Simulation summary

Na2CePrS4 in P2/m / r²SCAN / Ce local moment (Pr 4f moments not included) 0.99 Bohr magnetons